ordered Hf<sub>0.5</sub>Zr<sub>0.5</sub>O<sub>2</sub> in P-1, No. 2, Mg<sub>Zr</sub>, chemically ordered alloy | r2SCAN | Bader charge of the Mg atom (defect charge 0): 1.78 e | Bader charge of the Mg atom (defect charge -2): 1.78 e
4H-CSi in P6<sub>3</sub>mc, No. 186, Ti<sub>Si</sub>-V<sub>C</sub> associate, 4H polytype, charge -1, spin 1/2, on the hexagonal site of C and the quasi-cubic site of Si, about Cs symmetry, nucleus: Si with 4 C at 1.85 to 1.89 Å, 3.12 Å from the atom with the most spin, mean of 2 alike | DD-PBE0 on HSE06 geometries (remark: the isotropic part lacks core polarization) | isotropic ²⁹Si hyperfine coupling a: -10.8 MHz | axial ²⁹Si hyperfine coupling b (A∥ = a + 2b): 0.36 MHz